{"compound": "reaction HfH2F2(g) + e⁻ → HfH2F(g) + F⁻(g)", "method": "CCSD(T)//ωB97X-D3(BJ)", "remark": "not checked against measurements; a structure keeps a stray imaginary mode", "0 K thermochemical threshold energy [eV]": 3.93}
{"compound": "the gas-phase dissociative electron attachment e⁻ + Mo(NtBu)2(NH2) → Mo(NtBu)(NH2)⁻ + NtBu", "method": "PBE0-D3(BJ)//ωB97X-D3(BJ)", "remark": "not checked against measurements", "0 K thermochemical threshold energy [eV]": 3.99}
{"compound": "gas-phase ion-pair formation e⁻ + TiCp2Cl2 → TiCp2Cl⁺ + Cl⁻ + e⁻", "method": "r2SCAN-D4//ωB97X-D3(BJ)", "remark": "not checked against measurements", "0 K thermochemical threshold energy [eV]": 6.40}
{"compound": "gas-phase dissociative electron attachment e⁻ + FeCpEt(CO) → FeEt(CO) + Cp⁻", "method": "ωB97M-V//ωB97X-D3(BJ)", "remark": "not checked against measurements; a ground state's spin is unsure", "0 K thermochemical threshold energy [eV]": 1.35}